Within r²SCAN on HSE06 geometries, Al_{Zn}-O_{i} in indium gallium zinc oxide (InGaZnO4) (P2/m, monoclinic) (Ga and Zn ordered in rows, charge 0, spin 1/2, about C1 symmetry, nucleus: Zn with 5 O at 2.00 to 2.22 Å, 2.38 Å from the atom with the most spin) (remark: this charge is never the stable one) is found to have a quadrupole coupling eQVzz/h of ⁶⁷Zn of -10.4 MHz and a net spin on the atom (in its Voronoi cell) of 0.015 electrons.
O_{i} in wurtzite zinc monoxide (P63mc, hexagonal) (charge +1, spin 1/2, about C1 symmetry, nucleus: Zn with 4 O at 1.97 to 1.98 Å, 2.92 Å from the atom with the most spin) was studied in r²SCAN on HSE06 geometries, where its quadrupole coupling eQVzz/h of ⁶⁷Zn equals -2.07 MHz and its net spin on the atom (in its Voronoi cell) equals 0.001 electrons.
Within DD-PBE0 on HSE06 geometries, C_{Si}-Zn_{Si} in c-elemental silicon (charge 0, spin 1, about C3v symmetry, nucleus: Zn with 1 C at 2.08 Å and 3 Si at 2.55 to 2.56 Å, part of the defect, 2.55 Å from the atom with the most spin) is found to have a quadrupole coupling eQVzz/h of ⁶⁷Zn of -31.9 MHz and a net spin on the atom (in its Voronoi cell) of 0.205 electrons.